Computed values

Q: What does DFT-r2SCAN give for aluminum replacing nickel (AlNi) in K2NiF4-type Rb2NiF4 (site fraction 1/4)?
A: The lattice constant a is 4.137 Å, the lattice constant c is 13.51 Å, the mean distance from the doped site to its 6 nearest neighbours is 1.819 Å and the change in volume per atom is 1.689 %.

Task: estimate the DFT-HSE06 result for rhombohedral OsTlO3(11-20) surface in R-3 (film 5.4 angstroms in thickness).
Answer: ionization energy 3.74 eV

Task: estimate the DFT-HSE06 result for the (11-20) surface of KMg2Cd2As3 in R-3m (4.4 Å film).
Answer: mean distance to the nearest neighbour 2.691 Å, distance between the film's outermost nuclei 3.077 Å and shortest distance between two atoms 2.571 Å

Q: What does DFT-r2SCAN give for a neutral Cu-on-Fe antisite in Hf3Fe2Cu in P4/mmm (24-atom cell)?
A: The spin polarisation near the Fermi level is 0.12 % and the largest spin moment on one atom is 1.261 μB.

Q: What does PET-OMAD-S (machine-learned potential) give for hexagonal TiRhGe in P63/mmc?
A: The bulk modulus is 177 GPa.

Task: estimate the DFT (LDA) result for a neutral barium-site vacancy (VBa) in cubic perovskite BaOsO3 (35-atom supercell).
Answer: density of states within about 0.4 eV of the Fermi level 0.662 states/eV per atom and largest spin moment on one atom 0.000 μB

Task: estimate the DFT-r2SCAN result for Mg3ZnAl in C2/m.
Answer: density of states within about 0.2 eV of the Fermi level 0.300 states/eV per atom

Task: estimate the PBEsol+D3 result for a (110) film of MgGeO3 (around 8 Å in thickness).
Answer: electron affinity 4.44 eV